Calculated properties

With HSE03, we obtain for ZnCd₂S₂Se in P3m1 a calculated widest gap near the Fermi level of 1.400 eV and a calculated gap between filled and empty levels of 1.400 eV.
Calculations on a neutral Sb-on-Bi antisite in Rb2Mg2SbBi in P4mm (24-atom cell) with RPBE yield a calculated widest gap near the Fermi level of 0.904 eV and a calculated gap between filled and empty levels of 0.904 eV.